Crystal	Space group	Case	Theory	Result	expt.
TcMnAs	P-62m	transition: Curie	r2SCAN linear response, mean field	mean-field Curie temperature by linear response 799 K	-
MnCo3C	Pm-3m	transition: Curie	r2SCAN linear response	mean-field Curie temperature by linear response 1174 K; Curie-Weiss temperature by linear response 1024 K; magnon bandwidth by linear response 554 meV; spin-wave stiffness by linear response 392 meV Å²	-
Cr2TaO6	P21	transition: Curie	r2SCAN+U linear response	mean-field Curie temperature by linear response 613 K; Curie-Weiss temperature by linear response 600 K; magnon bandwidth by linear response 214 meV	-
Fe2Co2Ge	R-3m	transition: Curie	PBE linear response, mean field	mean-field Curie temperature by linear response 1689 K	-
LiCo3Rh4	P4/mmm	transition: Curie	r2SCAN linear response	mean-field Curie temperature by linear response 1245 K; Curie-Weiss temperature by linear response 1242 K; magnon bandwidth by linear response 207 meV	-
Ni8H	Fm-3m	transition: Curie	PBE linear response, mean field	mean-field Curie temperature by linear response 469 K	-
Ni9H	I4/mmm	transition: Curie	PBE linear response, mean field	mean-field Curie temperature by linear response 525 K	-
Mn7Bi8	P-3m1	transition: Curie	PBE linear response, mean field	mean-field Curie temperature by linear response 726 K	-
D03 FeCo3	-	transition: Curie	r2SCAN linear response, mean field	mean-field Curie temperature by linear response 2765 K	-
half-Heusler MnPtSb	-	transition: Curie	PBE linear response, mean field	mean-field Curie temperature by linear response 964 K	-
LaMnO3 (lanthanum manganite)	P21/c	transition: Curie	r2SCAN+U linear response	mean-field Curie temperature by linear response 747 K; Curie-Weiss temperature by linear response 746 K; magnon bandwidth by linear response 186 meV; spin-wave stiffness by linear response 262 meV Å²	LaMnO3 (Pnma): Curie-Weiss temperature = 40 K
Ba2CrRuO6	P63mc	transition: Curie	PBE linear response, mean field	mean-field Curie temperature by linear response 1087 K	-
LaMnGa3	I-4m2	transition: Curie	r2SCAN linear response	mean-field Curie temperature by linear response 836 K; Curie-Weiss temperature by linear response 836 K; magnon bandwidth by linear response 140 meV; spin-wave stiffness by linear response 635 meV Å²	-
Fe3Ni4As4	I-42m	transition: Curie	r2SCAN linear response	mean-field Curie temperature by linear response 848 K; Curie-Weiss temperature by linear response 848 K; magnon bandwidth by linear response 154 meV; spin-wave stiffness by linear response 344 meV Å²	-
MnCoB	P-62m	transition: Curie	PBE linear response, mean field	mean-field Curie temperature by linear response 1504 K	-
Cs3Co2O5	C2/m	transition: Curie	r2SCAN+U linear response	mean-field Curie temperature by linear response 926 K; Curie-Weiss temperature by linear response -811 K; magnon bandwidth by linear response 152 meV	-